{"formula": "a-SiAlON (25.2 at.% Si, 16.8 at.% Al, 23.2 at.% O and 34.8 at.% N)", "xc": "DFT (r2SCAN)", "remark": "a learned potential made the glass", "static relative permittivity": 8.75}
{"formula": "amorphous tantalum germanium titanium oxide (Ta0.74Ge0.17Ti0.09O2.37)", "xc": "DFT (r2SCAN)", "remark": "a learned potential made the glass", "static relative permittivity": 17.2}